Computed values

With HSE06 with spin–orbit coupling, we obtain for CB electrons in Ba2 Bi2 O2 Se3 [C2/m] a maximum power factor divided by relaxation time at 300 K of 16 ×10¹⁰ W/(m K² s), a maximum power factor divided by relaxation time at 600 K of 28 ×10¹⁰ W/(m K² s) and a maximum power factor divided by relaxation time at 900 K of 35 ×10¹⁰ W/(m K² s).

Calculations on p-type carriers in O7 Sc3 V1 [C222₁] with HSE06 with spin–orbit coupling yield a peak thermoelectric power factor per relaxation time at 300 K for a thermopower magnitude of 100 μV/K or more of 10 ×10¹⁰ W/(m K² s).

With HSE06 with spin–orbit coupling, we obtain for CB electrons in Ba3 Ga2 Hf1 O8 [P-3m1] a maximum power factor divided by relaxation time at 300 K of 2.6 ×10¹⁰ W/(m K² s), a maximum power factor divided by relaxation time at 600 K of 7.2 ×10¹⁰ W/(m K² s) and a maximum power factor divided by relaxation time at 900 K of 12 ×10¹⁰ W/(m K² s).

Calculations on p-type carriers in orthorhombic V₂O₅ [Pmmn] with r2SCAN with spin–orbit coupling yield a maximum power factor divided by relaxation time at 300 K of 18 ×10¹⁰ W/(m K² s), a maximum power factor divided by relaxation time at 600 K of 42 ×10¹⁰ W/(m K² s) and a maximum power factor divided by relaxation time at 900 K of 56 ×10¹⁰ W/(m K² s).

Calculations on p-type carriers in Ho2 O2 S1 [P-3m1] with DFT-HSE06 yield a maximum power factor divided by relaxation time at 300 K of 17 ×10¹⁰ W/(m K² s), a maximum power factor divided by relaxation time at 600 K of 34 ×10¹⁰ W/(m K² s) and a maximum power factor divided by relaxation time at 900 K of 48 ×10¹⁰ W/(m K² s).

With HSE06 with spin–orbit coupling, we obtain for CB electrons in Br4 Nb1 [C2/m] a maximum power factor divided by relaxation time at 300 K of 6.2 ×10¹⁰ W/(m K² s), a maximum power factor divided by relaxation time at 600 K of 12 ×10¹⁰ W/(m K² s) and a maximum power factor divided by relaxation time at 900 K of 13 ×10¹⁰ W/(m K² s).

With r2SCAN with spin–orbit coupling, we obtain for p-type carriers in Ag2 Hg1 S2 Se2 Sn1 [C2] (remark: The undoped crystal's own electrons and holes change the coefficient by 10 μV/K or more up to 10¹⁸ per cm³ at 300 K, up to 10¹⁹ at 600 K and up to 10²⁰ at 900 K, and the second set's often at heavier doping and lower temperature too. Those values, of which some even have their sign reversed, hang on the gap, and on giving electrons and holes the same relaxation time. r2SCAN usually makes a gap too narrow. HSE06 gives these bands a gap of 0.74 eV) a maximum power factor divided by relaxation time at 300 K of 15 ×10¹⁰ W/(m K² s), a maximum power factor divided by relaxation time at 600 K of 43 ×10¹⁰ W/(m K² s) and a maximum power factor divided by relaxation time at 900 K of 64 ×10¹⁰ W/(m K² s).

With HSE06 with spin–orbit coupling, we obtain for CB electrons in Ag2 Cu1 P1 Se4 [I-4] a maximum power factor divided by relaxation time at 300 K of 3.7 ×10¹⁰ W/(m K² s), a maximum power factor divided by relaxation time at 600 K of 12 ×10¹⁰ W/(m K² s) and a maximum power factor divided by relaxation time at 900 K of 24 ×10¹⁰ W/(m K² s).

Calculations on CB electrons in Ag1 Ga1 S1 Se1 [I2₁2₁2₁] with r2SCAN with spin–orbit coupling yield a maximum power factor divided by relaxation time at 300 K of 1.5 ×10¹⁰ W/(m K² s), a maximum power factor divided by relaxation time at 600 K of 4.1 ×10¹⁰ W/(m K² s) and a maximum power factor divided by relaxation time at 900 K of 7.3 ×10¹⁰ W/(m K² s).

Calculations on CB electrons in Ag1 Ba2 Cu1 F2 S2 [P-4m2] with HSE06 with spin–orbit coupling yield a maximum power factor divided by relaxation time at 300 K of 2.5 ×10¹⁰ W/(m K² s), a maximum power factor divided by relaxation time at 600 K of 6.6 ×10¹⁰ W/(m K² s) and a maximum power factor divided by relaxation time at 900 K of 11 ×10¹⁰ W/(m K² s).

With r2SCAN with spin–orbit coupling, we obtain for CB electrons in Co1 P3 [Im-3] (remark: The undoped crystal's own electrons and holes change the coefficient by 10 μV/K or more up to 10²⁰ per cm³ at 300 K, up to 10²¹ at 600 K and up to 10²¹ at 900 K, and the second set's often at heavier doping and lower temperature too. Those values, of which some even have their sign reversed, hang on the overlap, and on giving electrons and holes the same relaxation time. r2SCAN can close a real gap. HSE06 gives these bands a gap of 0.17 eV) a maximum power factor divided by relaxation time at 300 K of 24 ×10¹⁰ W/(m K² s), a maximum power factor divided by relaxation time at 600 K of 54 ×10¹⁰ W/(m K² s) and a maximum power factor divided by relaxation time at 900 K of 66 ×10¹⁰ W/(m K² s).

Calculations on CB electrons in Bi2 O6 Pd1 Zn1 [R3] with HSE06 with spin–orbit coupling yield a maximum power factor divided by relaxation time at 300 K of 9.5 ×10¹⁰ W/(m K² s), a maximum power factor divided by relaxation time at 600 K of 25 ×10¹⁰ W/(m K² s) and a maximum power factor divided by relaxation time at 900 K of 41 ×10¹⁰ W/(m K² s).

Calculations on p-type carriers in Ag1 Cu2 Nb1 Se4 [P-42m] with r2SCAN with spin–orbit coupling yield a maximum power factor divided by relaxation time at 300 K of 8.8 ×10¹⁰ W/(m K² s), a maximum power factor divided by relaxation time at 600 K of 26 ×10¹⁰ W/(m K² s) and a maximum power factor divided by relaxation time at 900 K of 42 ×10¹⁰ W/(m K² s).

With r2SCAN with spin–orbit coupling, we obtain for p-type carriers in Bi2 O1 Sr4 [I4/mmm] (remark: The undoped crystal's own electrons and holes change the coefficient by 10 μV/K or more up to 10¹⁸ per cm³ at 900 K, and the second set's often at heavier doping and lower temperature too. Those values hang on the gap, and on giving electrons and holes the same relaxation time. r2SCAN usually makes a gap too narrow. HSE06 gives these bands a gap of 0.86 eV) a maximum power factor divided by relaxation time at 300 K of 5.1 ×10¹⁰ W/(m K² s), a maximum power factor divided by relaxation time at 600 K of 13 ×10¹⁰ W/(m K² s) and a maximum power factor divided by relaxation time at 900 K of 20 ×10¹⁰ W/(m K² s).

With r2SCAN with spin–orbit coupling, we obtain for electrons in LaNbO3(TeO3) [P-1] (remark: The electrons are so heavy that they may hop rather than move in bands, which the calculation assumes) a maximum power factor divided by relaxation time at 300 K of 5.8 ×10¹⁰ W/(m K² s), a maximum power factor divided by relaxation time at 600 K of 5.9 ×10¹⁰ W/(m K² s) and a maximum power factor divided by relaxation time at 900 K of 6.4 ×10¹⁰ W/(m K² s).

Calculations on holes in Ca2SnTe3 [Immm] with r2SCAN with spin–orbit coupling (remark: The undoped crystal's own electrons and holes change the coefficient by 10 μV/K or more up to 10¹⁸ per cm³ at 900 K, and the second set's often at heavier doping and lower temperature too. Those values hang on the gap, and on giving electrons and holes the same relaxation time. r2SCAN usually makes a gap too narrow. HSE06 gives these bands a gap of 1.51 eV) yield a maximum power factor divided by relaxation time at 300 K of 50 ×10¹⁰ W/(m K² s), a maximum power factor divided by relaxation time at 600 K of 80 ×10¹⁰ W/(m K² s) and a maximum power factor divided by relaxation time at 900 K of 93 ×10¹⁰ W/(m K² s).